DFT results

amorphous Ga-Zn mixed oxide with a molar Ga-to-Zn ratio of 1:1, O atom (bonded to 1 Ga and 2 Zn; 2.34 Å from the defect) at interstitial H (charge -1; as a hydroxyl; nearest metals Zn at 2.4 Å, Ga at 2.4 Å, Zn at 2.4 Å, Zn at 2.6 Å and Ga at 3.2 Å) / r²SCAN (remark: such values missed their lab check; a learned potential made the glass; metals trap two of the electrons; includes a lasting rearrangement of the glass; the sign means little, as η is near 1) / ¹⁷O quadrupole coupling constant (C_Q): 3.72 MHz / electric field gradient asymmetry parameter: 0.98
In-Ga-Zn oxide (amorphous, 5:1:6 metal atomic ratio), O atom (bonded to 2 In, 1 Ga and 1 Zn; to 1 In, 1 Ga and 1 Zn without the defect; 2.93 Å from the defect) at interstitial H (charge -1; as a hydroxyl; nearest metals Zn at 2.4 Å, In at 2.4 Å, Zn at 2.4 Å, In at 2.5 Å and Zn at 2.9 Å) / HSE06 on r2SCAN geometries (remark: such values missed their lab check; a learned potential made the glass; the structure isn't a minimum in HSE06; it may ionize in a larger cell; metals trap two of the electrons, and in HSE06 such forms are almost never as stable as charge +1) / ¹⁷O quadrupole coupling constant (C_Q): 3.40 MHz